Compound & Case & Functional & Nb off-centering distance d_off [Å] \\
\hline
monoclinic gallium oxide & Ga-site Nb, octahedral Ga site, charge +1, 1 unpaired electron & r2SCAN & 0.05 \\